DFT results

According to r²SCAN, monoclinic Ag2CdIn2 [C2/m] has a L* of 91, a CIELAB red-green coordinate a* of -2, a b* of -1 and a CIELAB chroma of 2.